Computed values

Within r2SCAN+rVV10, amorphous Hf0.8Zr0.11Mg0.09OxNy (N/(N+O) = 0.35) (remark: a learned potential made the glass; this method failed its lab check; its conductivities tend to be low) is found to have a Allen-Feldman thermal conductivity at 300 K of 0.822 W/(m K) and a thermal diffusivity at 300 K of 0.331 mm²/s. amorphous B2O3-Al2O3-P2O5 (32 mol% Al2O3 and 23 mol% P2O5, balance B2O3) was studied in r2SCAN+rVV10 (remark: a learned potential made the glass), where its electronic dielectric constant equals 2.25 and its static dielectric constant equals 4.62.